HSE06 on r2SCAN geometries gives an In atom (neighbours O at 2.05, 2.18, 2.20 and 2.31 Å; nearest metal Zn at 3.04 Å; 1.93 Å from the defect) with the most spin in its sphere at an O vacancy holding one H (charge 0; as H on metal; the missing O was bonded to 2 In and 1 Zn; nearest metals In at 1.9 Å, In at 2.3 Å, Zn at 2.4 Å, In at 3.2 Å and Zn at 3.3 Å) in InGaZnO4 (amorphous, low density, 5.53 g/cm³) (remark: not checked against measurements; a learned potential made the glass; this method's Ga and In couplings were 30 to 70% too small in two measured radicals; the isotropic part lacks core polarization; this form is never the stable one in HSE06) a ¹¹⁵In isotropic hyperfine coupling constant of 4894 MHz, a weakest principal hyperfine coupling to the indium-115 nucleus of 4786 MHz, a ¹¹⁵In hyperfine coupling tensor principal component (intermediate in magnitude) of 4789 MHz and a ¹¹⁵In hyperfine coupling tensor principal component (largest in magnitude) of 5107 MHz.
r2SCAN gives a Zn atom (bonded to 4 O and 1 H; to 5 O without the defect; 1.92 Å from the defect) at an O vacancy holding one H (charge -1; as H on metal; the missing O was bonded to 1 In and 2 Ga; nearest metals In at 1.6 Å, Ga at 1.7 Å, Ga at 2.0 Å, Zn at 3.4 Å and In at 3.8 Å) in non-crystalline In–Ga–Zn oxide with [In]:[Ga]:[Zn] = 1:2:1 (remark: not checked against measurements; a learned potential made the glass; metals trap two of the electrons, and in HSE06 such forms are almost never as stable as charge +1; without the cell's charged background, about 0.2 eV higher per unit of positive charge; with the core hole its sign may differ) a ΔE_B(Zn 1s, initial state) with respect to the pristine-film Zn average of 0.25 eV and an initial-state Zn 1s core-level binding energy shift relative to the same atom in the defect-free structure of 0.12 eV.